Simulation summary

Ba2Zr6BCl17 in I4/m, Se substituting for Cl (site 4 of 4), 1 in 17 by PET-OMat-S+D3(BJ) (machine-learned potential) => substitution energy 2.2 eV
alpha-quartz SiO2 in P3121, B substituting for Si, 1 in 9 by PBE => substitution energy 4.2 eV
Ti5Ge3 in P63/mcm, Ta substituting for Ti (8-fold site), 1 in 20 by WC (remark: doubtful: it includes the strain energy of another functional's geometry) => substitution energy 0.7 eV
AlGa3O6 in Cm, silicon on the gallium site (SiGa) (site 2 of 3), sublattice concentration 1/9 by r2SCAN (remark: doubtful: it includes the strain energy of another functional's geometry) => substitution energy -0.1 eV
α-Si3N4 in P31c, gallium on the silicon site (GaSi) (site 2 of 2), sublattice concentration 1/12 by PET-OMat-S (machine-learned potential) => substitution energy 3.0 eV
Hg2STe in R3m, iodine on the tellurium site (ITe), sublattice concentration 1/7 by PBEsol => substitution energy -0.4 eV
ZnLiPS4 in I-4, tin on the phosphorus site (SnP), sublattice concentration 1/5 by PBEsol => substitution energy 1.4 eV
Au3CuNi2Sn2 in Amm2, Zn substituting for Cu, 1 in 4 by PBEsol => substitution energy -0.4 eV
WCoP in Pnma, nickel on the cobalt site (NiCo), sublattice concentration 1/8 by PBE => substitution energy 0.4 eV
ZnCd3Te4 in P-43m, arsenic on the tellurium site (AsTe), sublattice concentration 1/16 by PBE => substitution energy 1.3 eV
TiWTe4 in P-6m2, bromine on the tellurium site (BrTe) (next to 3 W), sublattice concentration 1/16 by MACE-MPA-0 (machine-learned potential) (remark: doubtful: it includes the strain energy of another functional's geometry) => substitution energy 0.4 eV
GaInSe2, lead on the indium site (PbIn) in a sheet, sublattice concentration 1/8 by r2SCAN+rVV10 (remark: doubtful: it includes the strain energy of another functional's geometry) => substitution energy 1.4 eV
Ge2Si3C3Sn2 in P3m1, phosphorus on the tin site (PSn) (3-fold site), sublattice concentration 1/6 by PBE => substitution energy 0.9 eV
TiSSe, Cl substituting for S in a sheet, 1 in 12 by PBE (remark: doubtful: it includes the strain energy of another functional's geometry) => substitution energy -0.5 eV
Y2CH2 in P-3m1, B substituting for C, 1 in 6 by PBEsol => substitution energy 1.6 eV
Ti2Se3Te in P3m1, iodine on the selenium site (ISe) (site 3 of 3), sublattice concentration 1/12 by LDA (remark: doubtful: it includes the strain energy of another functional's geometry) => substitution energy -0.2 eV
SnSiO4 in Cmmm, Bi substituting for Si, 1 in 4 by LDA (remark: doubtful: it includes the strain energy of another functional's geometry) => substitution energy 7.0 eV
VTi3Si8 in C222, tantalum on the titanium site (Ta_{Ti}) (site 2 of 2), sublattice concentration 1/6 by r2SCAN (remark: doubtful: it includes the strain energy of another functional's geometry) => substitution energy 0.2 eV
HfTiSi4 in F222, Mg substituting for Ti, 1 in 6 by PBE => substitution energy 2.6 eV
NbGeSb in P4/nmm, arsenic on the antimony site (AsSb), sublattice concentration 1/8 by PBEsol => substitution energy -0.1 eV
Hf2SiAs3 in P-4m2, germanium on the arsenic site (GeAs) (8-fold site), sublattice concentration 1/12 by rev-vdW-DF2 (remark: doubtful: it includes the strain energy of another functional's geometry) => substitution energy 0.3 eV
GaCu6Ti in P4/mmm, lithium on the gallium site (LiGa), sublattice concentration 1/4 by rev-vdW-DF2 (remark: doubtful: it includes the strain energy of another functional's geometry) => substitution energy 0.3 eV
Sb2SeTe2 in C2/m, chlorine on the tellurium site (ClTe) (6-fold site), sublattice concentration 1/12 by PET-OMAD-S+D3(BJ) (machine-learned potential) => substitution energy -0.6 eV
Ga2InScO6 in R3, silicon on the indium site (SiIn), sublattice concentration 1/4 by MACE-MPA-0 (machine-learned potential) => substitution energy -1.8 eV
Ge2Si5 in R3m, boron on the silicon site (BSi) (site 3 of 10), sublattice concentration 1/30 by LDA (remark: doubtful: it includes the strain energy of another functional's geometry) => substitution energy 0.7 eV
Sn2Ag3Au3 in Amm2, indium on the gold site (InAu) (site 2 of 2), sublattice concentration 1/12 by r2SCAN (remark: doubtful: it includes the strain energy of another functional's geometry) => substitution energy 0.3 eV
Ga4P3As in R3m, tin on the phosphorus site (SnP) (site 1 of 3), sublattice concentration 1/12 by PBEsol => substitution energy 2.0 eV
Pt3PdSi4 in Pm, Au substituting for Pd, 1 in 4 by MACE-MPA-0 (machine-learned potential) => substitution energy 1.6 eV
Pd5MgP in P4/mmm, cadmium on the magnesium site (CdMg), sublattice concentration 1/4 by LDA (remark: doubtful: it includes the strain energy of another functional's geometry) => substitution energy 1.1 eV
Bi4S3Te3 in Cm, Se substituting for S (site 1 of 3), 1 in 9 by SevenNet-l3i5+D3(BJ) (machine-learned potential) => substitution energy 0.2 eV
SnGe9Si2 in P3m1, Bi substituting for Sn, 1 in 4 by WC (remark: doubtful: it includes the strain energy of another functional's geometry) => substitution energy 0.8 eV
TaV4Mo in F-43m, Nb substituting for V, 1 in 16 by PBEsol => substitution energy 0.7 eV